Simulation summary

Task: estimate the r2SCAN+rVV10 result for Mg3(PO4)2·8H2O (space group C2/c).
Answer: mean Bader charge (Mg) 1.78 e, mean Bader charge (H) 0.64 e, mean Bader charge (P) 3.87 e and mean Bader charge (O) -1.45 e